Relaxed structures from a DFT study of Al(CH3)2 adsorbed on Al-terminated Al3Ta(110) precovered with 8.6 Cl per nm²

They can include metastable forms and reference structures, such as a clean host or a free molecule. Learned potentials proposed many of the starting structures, and made any amorphous part.

A slab (Al67C2Cl12H6Ta18), relaxed in rev-vdW-DF2 with the first 48 atoms held:
105
Lattice="10.8783 0 0 -2.7196 12.8247 0 0 0 27.5" pbc="T T F"
Al 1.36 2.138 6
Al 4.079 2.138 6
Al 6.799 2.138 6
Al 9.518 2.138 6
Al -1.36 6.412 6
Al 1.36 6.412 6
Al 4.079 6.412 6
Al 6.799 6.412 6
Al -1.36 10.687 6
Al 1.36 10.687 6
Al 4.079 10.687 6
Al 6.799 10.687 6
Al 0 0 7.36
Ta 2.72 0 7.36
Al 5.439 0 7.36
Ta 8.159 0 7.36
Ta 0 4.275 7.36
Al 2.72 4.275 7.36
Ta 5.439 4.275 7.36
Al 8.159 4.275 7.36
Al 0 8.55 7.36
Ta 2.72 8.55 7.36
Al 5.439 8.55 7.36
Ta 8.159 8.55 7.36
Al 1.36 2.138 8.72
Al 4.079 2.138 8.72
Al 6.799 2.138 8.72
Al 9.518 2.138 8.72
Al -1.36 6.412 8.72
Al 1.36 6.412 8.72
Al 4.079 6.412 8.72
Al 6.799 6.412 8.72
Al -1.36 10.687 8.72
Al 1.36 10.687 8.72
Al 4.079 10.687 8.72
Al 6.799 10.687 8.72
Ta 0 0 10.079
Al 2.72 0 10.079
Ta 5.439 0 10.079
Al 8.159 0 10.079
Al 0 4.275 10.079
Ta 2.72 4.275 10.079
Al 5.439 4.275 10.079
Ta 8.159 4.275 10.079
Ta 0 8.55 10.079
Al 2.72 8.55 10.079
Ta 5.439 8.55 10.079
Al 8.159 8.55 10.079
Al 4.074 2.147 11.412
Al 6.785 2.143 11.367
Al -1.351 6.436 11.422
Al 1.362 6.407 11.406
Al 4.083 6.391 11.383
Al 6.79 6.42 11.4
Al -1.35 10.678 11.41
Al 6.793 10.685 11.412
Al 1.353 2.189 11.591
Al 9.516 2.187 11.593
Al 1.366 10.622 11.583
Al 4.064 10.641 11.567
Ta -0.001 4.388 12.732
Ta 2.734 8.415 12.713
Al 5.444 0.024 12.843
Ta 5.449 4.302 12.778
Ta 8.154 8.552 12.751
Ta 0.002 12.807 12.834
Ta 5.445 12.801 12.85
Al 2.702 4.332 12.941
Al 8.184 4.373 12.935
Al 5.432 8.565 12.874
Al 8.152 12.815 12.862
Al 0.011 8.489 12.954
Al 7.08 2.175 13.921
Al 3.868 2.167 14.064
Al 4.116 6.467 14.082
Al 6.81 6.501 14.101
Al -1.365 10.592 14.087
Al 6.806 10.59 14.103
Al 1.363 6.4 14.164
Al 9.507 6.423 14.191
Cl -0.064 2.909 14.906
Cl 2.737 9.797 14.902
Al 1.122 11.62 14.915
Al 4.309 11.64 14.944
Al 1.542 1.058 14.959
Al 9.269 0.999 15.094
Cl 5.606 3.198 15.362
Cl 5.464 6.7 16.047
Cl -0.271 10.34 16.242
Cl 5.739 10.436 16.29
Cl 2.798 2.276 16.374
Cl 0.129 0.086 16.48
Cl 1.79 6.34 16.513
Cl 2.683 12.459 16.479
Cl 9.175 6.396 16.552
Cl 8.213 1.799 16.832
H -0.012 3.441 17.717
Al 0.056 6.005 18.031
C 0.047 4.133 18.568
H 0.139 8.504 18.647
H 0.962 3.89 19.134
H -0.812 3.92 19.225
C 0.093 7.56 19.21
H -0.805 7.596 19.848
H 0.968 7.527 19.879

A slab (Al67C2Cl12H6Ta18), relaxed in rev-vdW-DF2 with the first 48 atoms held:
105
Lattice="10.8783 0 0 -2.7196 12.8247 0 0 0 27.5" pbc="T T F"
Al 1.36 2.138 6
Al 4.079 2.138 6
Al 6.799 2.138 6
Al 9.518 2.138 6
Al -1.36 6.412 6
Al 1.36 6.412 6
Al 4.079 6.412 6
Al 6.799 6.412 6
Al -1.36 10.687 6
Al 1.36 10.687 6
Al 4.079 10.687 6
Al 6.799 10.687 6
Al 0 0 7.36
Ta 2.72 0 7.36
Al 5.439 0 7.36
Ta 8.159 0 7.36
Ta 0 4.275 7.36
Al 2.72 4.275 7.36
Ta 5.439 4.275 7.36
Al 8.159 4.275 7.36
Al 0 8.55 7.36
Ta 2.72 8.55 7.36
Al 5.439 8.55 7.36
Ta 8.159 8.55 7.36
Al 1.36 2.138 8.72
Al 4.079 2.138 8.72
Al 6.799 2.138 8.72
Al 9.518 2.138 8.72
Al -1.36 6.412 8.72
Al 1.36 6.412 8.72
Al 4.079 6.412 8.72
Al 6.799 6.412 8.72
Al -1.36 10.687 8.72
Al 1.36 10.687 8.72
Al 4.079 10.687 8.72
Al 6.799 10.687 8.72
Ta 0 0 10.079
Al 2.72 0 10.079
Ta 5.439 0 10.079
Al 8.159 0 10.079
Al 0 4.275 10.079
Ta 2.72 4.275 10.079
Al 5.439 4.275 10.079
Ta 8.159 4.275 10.079
Ta 0 8.55 10.079
Al 2.72 8.55 10.079
Ta 5.439 8.55 10.079
Al 8.159 8.55 10.079
Al 4.074 2.147 11.412
Al 6.785 2.143 11.367
Al -1.351 6.436 11.422
Al 1.363 6.407 11.406
Al 4.083 6.391 11.383
Al 6.79 6.42 11.4
Al -1.35 10.678 11.411
Al 6.793 10.685 11.412
Al 1.353 2.189 11.591
Al 9.516 2.188 11.593
Al 1.366 10.622 11.583
Al 4.064 10.641 11.567
Ta -0.001 4.388 12.733
Ta 2.734 8.415 12.713
Al 5.445 0.024 12.843
Ta 5.449 4.302 12.778
Ta 8.154 8.552 12.751
Ta 0.002 12.808 12.834
Al 2.702 4.333 12.942
Al 8.185 4.374 12.935
Al 5.432 8.565 12.874
Ta 5.445 12.801 12.85
Al 8.152 12.815 12.862
Al 0.011 8.489 12.954
Al 7.081 2.175 13.921
Al 3.868 2.167 14.064
Al 4.117 6.467 14.082
Al 6.811 6.501 14.101
Al -1.365 10.592 14.087
Al 6.806 10.59 14.103
Al 1.364 6.401 14.164
Al 9.508 6.423 14.192
Cl -0.065 2.909 14.906
Cl 2.738 9.797 14.902
Al 1.123 11.62 14.915
Al 4.309 11.64 14.944
Al 1.541 1.058 14.96
Al 9.268 0.999 15.095
Cl 5.608 3.197 15.362
Cl 5.466 6.699 16.047
Cl -0.269 10.34 16.243
Cl 5.739 10.435 16.29
Cl 2.798 2.277 16.373
Cl 0.129 0.086 16.481
Cl 1.794 6.357 16.512
Cl 2.684 12.459 16.48
Cl 9.177 6.388 16.553
Cl 8.215 1.798 16.834
H -0.012 3.456 17.722
Al 0.063 6.019 18.032
C 0.073 4.147 18.572
H 0.143 8.52 18.635
H 1.006 3.906 19.109
C 0.09 7.58 19.203
H -0.764 3.934 19.255
H -0.814 7.621 19.833
H 0.958 7.549 19.881

A slab (Al67C2Cl12H6Ta18), relaxed in rev-vdW-DF2 with the first 48 atoms held:
105
Lattice="10.8783 0 0 -2.7196 12.8247 0 0 0 27.5" pbc="T T F"
Al 1.36 2.138 6
Al 4.079 2.138 6
Al 6.799 2.138 6
Al 9.518 2.138 6
Al -1.36 6.412 6
Al 1.36 6.412 6
Al 4.079 6.412 6
Al 6.799 6.412 6
Al -1.36 10.687 6
Al 1.36 10.687 6
Al 4.079 10.687 6
Al 6.799 10.687 6
Al 0 0 7.36
Ta 2.72 0 7.36
Al 5.439 0 7.36
Ta 8.159 0 7.36
Ta 0 4.275 7.36
Al 2.72 4.275 7.36
Ta 5.439 4.275 7.36
Al 8.159 4.275 7.36
Al 0 8.55 7.36
Ta 2.72 8.55 7.36
Al 5.439 8.55 7.36
Ta 8.159 8.55 7.36
Al 1.36 2.138 8.72
Al 4.079 2.138 8.72
Al 6.799 2.138 8.72
Al 9.518 2.138 8.72
Al -1.36 6.412 8.72
Al 1.36 6.412 8.72
Al 4.079 6.412 8.72
Al 6.799 6.412 8.72
Al -1.36 10.687 8.72
Al 1.36 10.687 8.72
Al 4.079 10.687 8.72
Al 6.799 10.687 8.72
Ta 0 0 10.079
Al 2.72 0 10.079
Ta 5.439 0 10.079
Al 8.159 0 10.079
Al 0 4.275 10.079
Ta 2.72 4.275 10.079
Al 5.439 4.275 10.079
Ta 8.159 4.275 10.079
Ta 0 8.55 10.079
Al 2.72 8.55 10.079
Ta 5.439 8.55 10.079
Al 8.159 8.55 10.079
Al 4.079 2.15 11.405
Al 6.791 2.151 11.362
Al 1.35 6.412 11.414
Al 4.076 6.376 11.383
Al -1.345 10.673 11.4
Al 6.794 10.669 11.392
Al -1.352 6.448 11.46
Al 6.802 6.42 11.464
Al 1.359 2.193 11.577
Al 9.52 2.192 11.577
Al 1.371 10.625 11.568
Al 4.077 10.621 11.586
Ta 0.004 4.395 12.71
Ta 2.727 8.411 12.706
Al 0.005 0.013 12.843
Al 5.452 0.032 12.825
Ta 5.45 4.304 12.8
Ta 0.01 12.817 12.812
Ta 5.451 12.808 12.841
Al 2.687 4.294 12.89
Al 8.197 4.325 12.865
Al 0.031 8.515 12.911
Al 5.416 8.517 12.914
Ta 8.149 8.552 12.917
Al 7.086 2.175 13.925
Al 6.773 10.681 14.036
Al 3.847 2.172 14.057
Al 4.04 6.403 14.065
Al -1.288 10.65 14.074
Al 1.38 6.402 14.224
Al -1.319 6.309 14.301
Al 6.732 6.353 14.304
Al 1.536 1.055 14.943
Cl -0.055 2.91 14.908
Cl 2.736 9.81 14.893
Al 1.176 11.695 14.887
Al 4.286 11.672 14.924
Al 9.277 1.016 15.085
Cl 5.582 3.175 15.357
Al 7.688 8.386 15.657
Cl 8.336 5.209 15.962
Cl 3.069 5.761 16.044
Cl 0.114 7.085 16.076
H 5.617 6.082 16.277
C 6.073 7.087 16.284
Cl -0.183 10.523 16.255
Cl 0.116 0.054 16.444
Cl 2.797 2.182 16.402
H 5.237 7.799 16.372
Cl 5.658 10.574 16.386
Cl 2.701 12.517 16.461
Cl 8.205 1.728 16.843
H 6.614 7.053 17.244
C 8.244 8.979 17.46
H 8.471 10.049 17.524
H -1.75 8.42 17.803
H 7.418 8.775 18.158

A slab (Al67C2Cl12H6Ta18), relaxed in rev-vdW-DF2 with the first 48 atoms held:
105
Lattice="10.8783 0 0 -2.7196 12.8247 0 0 0 27.5" pbc="T T F"
Al 1.36 2.138 6
Al 4.079 2.138 6
Al 6.799 2.138 6
Al 9.518 2.138 6
Al -1.36 6.412 6
Al 1.36 6.412 6
Al 4.079 6.412 6
Al 6.799 6.412 6
Al -1.36 10.687 6
Al 1.36 10.687 6
Al 4.079 10.687 6
Al 6.799 10.687 6
Al 0 0 7.36
Ta 2.72 0 7.36
Al 5.439 0 7.36
Ta 8.159 0 7.36
Ta 0 4.275 7.36
Al 2.72 4.275 7.36
Ta 5.439 4.275 7.36
Al 8.159 4.275 7.36
Al 0 8.55 7.36
Ta 2.72 8.55 7.36
Al 5.439 8.55 7.36
Ta 8.159 8.55 7.36
Al 1.36 2.138 8.72
Al 4.079 2.138 8.72
Al 6.799 2.138 8.72
Al 9.518 2.138 8.72
Al -1.36 6.412 8.72
Al 1.36 6.412 8.72
Al 4.079 6.412 8.72
Al 6.799 6.412 8.72
Al -1.36 10.687 8.72
Al 1.36 10.687 8.72
Al 4.079 10.687 8.72
Al 6.799 10.687 8.72
Ta 0 0 10.079
Al 2.72 0 10.079
Ta 5.439 0 10.079
Al 8.159 0 10.079
Al 0 4.275 10.079
Ta 2.72 4.275 10.079
Al 5.439 4.275 10.079
Ta 8.159 4.275 10.079
Ta 0 8.55 10.079
Al 2.72 8.55 10.079
Ta 5.439 8.55 10.079
Al 8.159 8.55 10.079
Al 4.077 2.147 11.417
Al 6.784 2.145 11.371
Al -1.345 6.439 11.422
Al 1.36 6.404 11.382
Al 4.079 6.38 11.389
Al 6.795 6.415 11.422
Al -1.352 10.678 11.412
Al 6.794 10.681 11.415
Al 1.35 2.18 11.577
Al 9.509 2.193 11.594
Al 1.365 10.63 11.569
Al 4.074 10.633 11.57
Ta 0.006 4.387 12.725
Ta 2.726 8.422 12.684
Al 5.444 0.022 12.844
Ta 5.45 4.312 12.809
Ta 8.157 8.553 12.762
Ta 0.001 12.811 12.832
Ta 5.442 12.803 12.846
Al 2.702 4.303 12.889
Al 0.014 8.515 12.935
Al 5.432 8.537 12.934
Al 8.15 12.811 12.856
Al 8.186 4.396 12.96
Al 7.101 2.187 13.925
Al 3.832 2.164 14.072
Al 1.378 6.397 14.086
Al 4.076 6.44 14.096
Al -1.363 10.595 14.093
Al 6.802 10.592 14.1
Al -1.352 6.443 14.182
Al 6.816 6.492 14.168
Cl -0.047 2.908 14.912
Cl 2.724 9.793 14.876
Al 1.129 11.629 14.91
Al 4.301 11.634 14.931
Al 1.531 1.034 14.972
Al 9.273 1.004 15.087
Cl 5.561 3.162 15.349
Cl 2.779 6.096 16.046
Cl -0.249 10.363 16.249
Cl 5.7 10.41 16.283
Cl 2.779 2.208 16.414
Cl 0.093 0.057 16.476
Cl -0.963 6.415 16.534
Cl 6.403 6.471 16.504
Cl 2.694 12.454 16.477
Cl 8.212 1.857 16.802
H 8.175 9.372 17.525
Al 8.162 6.84 17.994
C 8.172 8.741 18.425
H 8.122 4.364 18.671
H -1.817 9.009 19.018
H 7.285 9.016 19.019
C 8.11 5.321 19.215
H 7.202 5.341 19.839
H 8.976 5.327 19.895

A slab (Al67C2Cl12H6Ta18), relaxed in rev-vdW-DF2 with the first 48 atoms held:
105
Lattice="10.8783 0 0 -2.7196 12.8247 0 0 0 27.5" pbc="T T F"
Al 1.36 2.138 6
Al 4.079 2.138 6
Al 6.799 2.138 6
Al 9.518 2.138 6
Al -1.36 6.412 6
Al 1.36 6.412 6
Al 4.079 6.412 6
Al 6.799 6.412 6
Al -1.36 10.687 6
Al 1.36 10.687 6
Al 4.079 10.687 6
Al 6.799 10.687 6
Al 0 0 7.36
Ta 2.72 0 7.36
Al 5.439 0 7.36
Ta 8.159 0 7.36
Ta 0 4.275 7.36
Al 2.72 4.275 7.36
Ta 5.439 4.275 7.36
Al 8.159 4.275 7.36
Al 0 8.55 7.36
Ta 2.72 8.55 7.36
Al 5.439 8.55 7.36
Ta 8.159 8.55 7.36
Al 1.36 2.138 8.72
Al 4.079 2.138 8.72
Al 6.799 2.138 8.72
Al 9.518 2.138 8.72
Al -1.36 6.412 8.72
Al 1.36 6.412 8.72
Al 4.079 6.412 8.72
Al 6.799 6.412 8.72
Al -1.36 10.687 8.72
Al 1.36 10.687 8.72
Al 4.079 10.687 8.72
Al 6.799 10.687 8.72
Ta 0 0 10.079
Al 2.72 0 10.079
Ta 5.439 0 10.079
Al 8.159 0 10.079
Al 0 4.275 10.079
Ta 2.72 4.275 10.079
Al 5.439 4.275 10.079
Ta 8.159 4.275 10.079
Ta 0 8.55 10.079
Al 2.72 8.55 10.079
Ta 5.439 8.55 10.079
Al 8.159 8.55 10.079
Al 4.085 2.164 11.431
Al 9.53 2.154 11.422
Al 6.767 6.42 11.428
Al 9.496 6.404 11.39
Al -1.362 10.667 11.374
Al 1.367 10.665 11.425
Al 4.086 10.669 11.422
Al 6.801 10.662 11.417
Al 1.341 6.423 11.479
Al 4.058 6.421 11.471
Al 1.364 2.157 11.552
Al 6.796 2.151 11.569
Ta -0.045 4.324 12.75
Ta 5.394 4.343 12.741
Ta 5.446 12.804 12.749
Al 8.134 4.268 12.842
Ta 8.172 8.502 12.825
Ta 0.007 12.804 12.767
Al 5.437 0.003 12.921
Al 10.872 0.008 12.89
Al 2.701 4.314 12.866
Al 0.021 8.537 12.931
Ta 2.726 8.534 12.893
Al 5.453 8.547 12.924
Al -1.277 10.723 13.957
Al 3.884 2.124 14.1
Al 9.339 2.129 14.085
Al 9.511 6.343 14.052
Al 1.361 10.732 14.133
Al 4.073 10.659 14.114
Al 6.742 10.772 14.115
Al 6.828 6.354 14.219
Al 1.29 6.417 14.342
Al 4.101 6.377 14.273
Cl 0.4 3.028 14.993
Cl 5.792 3.055 15.005
Al 1.721 0.716 15.129
Al 7.17 0.762 15.113
Cl 8.436 9.425 15.459
Al 2.217 8.456 15.817
Cl 2.854 5.296 15.933
Cl 8.46 5.704 15.994
Cl 5.59 7.07 16.019
Cl 5.482 10.472 16.039
H -0.391 7.77 16.221
Cl 8.575 2.118 16.32
C 0.532 7.177 16.301
Cl 3.123 1.983 16.375
H 0.243 6.117 16.41
Cl 0.866 10.374 16.367
Cl -2.265 12.668 16.636
Cl 5.908 0.013 16.678
H 0.951 7.366 17.309
C 3.167 8.452 17.551
H 4.038 9.108 17.636
H 3.474 7.435 17.834
H 2.421 8.8 18.287
